Calculated properties

[r²SCAN+rVV10] (-111) surface of m-phase (P21/c) HfO2, with water at a chemical potential of -1.5 eV from a free molecule's energy at 0 K, lowest termination found (remark: this method missed its lab check): surface energy = 1.42 J/m²
[r²SCAN+rVV10] (001) surface of non-polar orthorhombic (Pbcn) ZrO2, bare, lowest termination found (remark: not checked against measurements; the Pbcn crystal isn't quite a minimum): surface energy = 1.90 J/m²